First-principles data

r2SCAN on r2SCAN+rVV10 geometries run on am-Al₂O₃ with a surface OH concentration of 7.2 per nm², intact adsorbed AlMe2(OiPr), adsorbate coverage of 0.90 per nm² (remark: one small patch, and a learned potential made the glass; the surface is metastable, as it has a lower form; a bond of the surface opens) finished: vacuum level (VL) shift due to the adsorbate, referenced to the adsorbate-free surface = -0.13 eV
r2SCAN on r2SCAN+rVV10 geometries run on α-cristobalite SiO2(101) with 4.9 single silanols per nm², adsorbed product of the step O-H* + Hf(MeCp)2Me(OMe) → O-Hf(MeCp)Me(OMe)* + MeCpH, coverage 0.61 per nm² (remark: the product may have lower forms) finished: vacuum level (VL) shift due to the adsorbate, referenced to the adsorbate-free surface = -0.50 eV
r2SCAN on r2SCAN+rVV10 geometries run on hydroxylated monoclinic HfO2(-111), with 2.3 terminal OH and 2.3 bridging OH per nm², adsorbed product of the step O-H* + ZnEt2 → O-ZnEt* + C2H6, coverage 0.76 per nm² (remark: the product may have lower forms) finished: vacuum level (VL) shift due to the adsorbate, referenced to the adsorbate-free surface = -0.10 eV
r2SCAN on r2SCAN+rVV10 geometries run on OH/H-terminated Si(100)-(2×1) (one of each per dimer, all OH on the same side of the dimer row), intact adsorbed AlMe3, adsorbate coverage of 0.85 per nm² (remark: at best metastable, as a reacted form is lower) finished: vacuum level (VL) shift due to the adsorbate, referenced to the adsorbate-free surface = 0.62 eV
r2SCAN on r2SCAN+rVV10 geometries run on bare amorphous InGaZnO4, intact adsorbed EtSH, coverage 0.86 per nm² (remark: one small patch, and a learned potential made the glass; at best metastable, as a reacted form is lower) finished: vacuum level (VL) shift due to the adsorbate, referenced to the adsorbate-free surface = -0.55 eV
r2SCAN on r2SCAN+rVV10 geometries run on amorphous Si3N4 with 4.3 NH2 and 4.3 NH per nm², reacted HfBr4 (split into Br3Hf (on N) and Br (on Si)), coverage 0.86 per nm² (remark: one small patch, and a learned potential made the glass; the surface is metastable, as it has a lower form; other products may be lower) finished: vacuum level (VL) shift due to the adsorbate, referenced to the adsorbate-free surface = 1.63 eV